First-principles data

Crystal, Symmetry, Theory, Shear modulus [GPa], Young's modulus [GPa]
Ca2Ni6As5, C2/m, r²SCAN, 22, 61
Ti4TaN4, I4/m, DFT-LDA, 166, 418
Pd3S, Cmcm, r²SCAN, 42, 114
orthorhombic Ca₃CuAg₂, Pnma, r2SCAN+rVV10, 18, 47